First-principles data

solid Ti(C11H19N2)3(C2H2N3) (C11H19N2 has SMILES CC(C)(C)c1cc(C(C)(C)C)[n-]n1, C2H2N3 has SMILES c1nc[n-]n1), molecular crystal, space group P21/c, 4 formula units per primitive cell
functional: rev-vdW-DF2
remark: this method missed its lab check on differences between like compounds; this functional's sublimation energies depend on the pseudopotentials
static sublimation energy (no vibrations): 181.9 kJ/mol
sublimation enthalpy at 298 K (estimated as the static energy minus 2RT): 177.0 kJ/mol
energy to separate the crystal into unrelaxed molecules: 189.9 kJ/mol
energy change of a free molecule on relaxing from its shape in the crystal: -7.9 kJ/mol

solid Pb(C15H27Si)2 (C15H27Si has SMILES Cc1c(C)c([Si](C)(C)C(C)(C)C)[c-](C)c1C), molecular crystal, space group P21/c, 2 formula units per primitive cell, an ordered model of a disordered crystal
functional: r2SCAN-D4//rev-vdW-DF2
remark: the same calculation in rev-vdW-DF2 missed its lab check on differences between like compounds
static sublimation energy (no vibrations): 143.8 kJ/mol
sublimation enthalpy at 298 K (estimated as the static energy minus 2RT): 138.9 kJ/mol
D4 dispersion part of the static sublimation energy: 105.6 kJ/mol

solid Mg(C12H27N2Si)2 (C12H27N2Si has SMILES CC(C)(C)[N-][Si](C)(C)CN1CCCCC1), molecular crystal, space group P21/c, 4 formula units per primitive cell
functional: rev-vdW-DF2
remark: this method missed its lab check on differences between like compounds; this functional's sublimation energies depend on the pseudopotentials
static sublimation energy (no vibrations): 158.4 kJ/mol
sublimation enthalpy at 298 K (estimated as the static energy minus 2RT): 153.4 kJ/mol
energy to separate the crystal into unrelaxed molecules: 162.6 kJ/mol
energy change of a free molecule on relaxing from its shape in the crystal: -4.2 kJ/mol

solid Fe(C5Me5)(C11H11) (C11H11 has SMILES Cc1ccc(C)[c-]2cccc12), molecular crystal, space group P21/c, 4 formula units per primitive cell
functional: PBE0-D4//rev-vdW-DF2
remark: the same calculation in rev-vdW-DF2 missed its lab check on differences between like compounds
static sublimation energy (no vibrations): 103.2 kJ/mol
sublimation enthalpy at 298 K (estimated as the static energy minus 2RT): 98.2 kJ/mol
D4 dispersion part of the static sublimation energy: 120.5 kJ/mol

solid Ho(C12H19N2)3 (C12H19N2 has SMILES CC(C)N=C(C#CC1CC1)[N-]C(C)C), molecular crystal, space group P-1, 2 formula units per primitive cell, an ordered model of a disordered crystal
functional: rev-vdW-DF2
remark: this method missed its lab check on differences between like compounds; this functional's sublimation energies depend on the pseudopotentials
static sublimation energy (no vibrations): 203.7 kJ/mol
sublimation enthalpy at 298 K (estimated as the static energy minus 2RT): 198.7 kJ/mol
energy to separate the crystal into unrelaxed molecules: 223.0 kJ/mol
energy change of a free molecule on relaxing from its shape in the crystal: -19.3 kJ/mol

solid Y(C15H26NSi)(C4H14NSi2)2 (C15H26NSi has SMILES Cc1c(C)c(C)[c-]([Si](C)(C)N2CCCC2)c1C, C4H14NSi2 has SMILES C[SiH](C)[N-][SiH](C)C), molecular crystal, space group P21/c, 4 formula units per primitive cell
functional: r2SCAN-D4//rev-vdW-DF2
remark: the same calculation in rev-vdW-DF2 missed its lab check on differences between like compounds
static sublimation energy (no vibrations): 146.6 kJ/mol
sublimation enthalpy at 298 K (estimated as the static energy minus 2RT): 141.6 kJ/mol
D4 dispersion part of the static sublimation energy: 106.0 kJ/mol

solid Ni(tBu-dad)2, molecular crystal, space group P21/c
functional: PBE0-D4//rev-vdW-DF2
remark: the same calculation in rev-vdW-DF2 missed its lab check on differences between like compounds
static sublimation energy (no vibrations): 103.9 kJ/mol
sublimation enthalpy at 298 K: 101.0 kJ/mol
D4 dispersion part of the static sublimation energy: 125.5 kJ/mol

sublimation 1/4 Zn4(C4H10NO)4(Me)4(s) → ZnC5H13NO(g) (C4H10NO has SMILES CCN([O-])CC), molecular crystal, space group P21/c, 4 formula units per primitive cell
functional: r2SCAN-D4//rev-vdW-DF2
remark: the same calculation in rev-vdW-DF2 missed its lab check on differences between like compounds
static sublimation energy (no vibrations): 150.3 kJ/mol
sublimation enthalpy at 298 K (estimated as the static energy minus 2RT): 145.3 kJ/mol

solid Os(C10H22N2)O2 (C10H22N2 has SMILES CC(C)(C)[N-]CC[N-]C(C)(C)C), molecular crystal, space group Pbcn, 4 formula units per primitive cell
functional: r2SCAN+rVV10//rev-vdW-DF2
remark: the same calculation in rev-vdW-DF2 missed its lab check on differences between like compounds
static sublimation energy (no vibrations): 126.0 kJ/mol
sublimation enthalpy at 298 K: 121.1 kJ/mol

solid Zn(C8H14NO)2 (C8H14NO has SMILES CC([O-])=CC(C)=NC(C)C), molecular crystal, space group Iba2, 4 formula units per primitive cell
functional: r2SCAN+rVV10//rev-vdW-DF2
remark: the same calculation in rev-vdW-DF2 missed its lab check on differences between like compounds
static sublimation energy (no vibrations): 146.1 kJ/mol
sublimation enthalpy at 298 K: 141.1 kJ/mol

solid Os(cod)(C7H5F3) (C7H5F3 has SMILES FC(F)(F)c1ccccc1), molecular crystal, space group P212121, 4 formula units per primitive cell, hypothetical packing copied from the Ru analogue
functional: rev-vdW-DF2
remark: this method missed its lab check on differences between like compounds; this functional's sublimation energies depend on the pseudopotentials
static sublimation energy (no vibrations): 111.2 kJ/mol
sublimation enthalpy at 298 K (estimated as the static energy minus 2RT): 106.3 kJ/mol
energy to separate the crystal into unrelaxed molecules: 114.3 kJ/mol
energy change of a free molecule on relaxing from its shape in the crystal: -3.1 kJ/mol

solid Co(phen)(acac)2, molecular crystal, space group Pbcn, 4 formula units per primitive cell
functional: r2SCAN-D4//rev-vdW-DF2
remark: the same calculation in rev-vdW-DF2 missed its lab check on differences between like compounds
static sublimation energy (no vibrations): 174.0 kJ/mol
sublimation enthalpy at 298 K (estimated as the static energy minus 2RT): 169.1 kJ/mol
D4 dispersion part of the static sublimation energy: 100.6 kJ/mol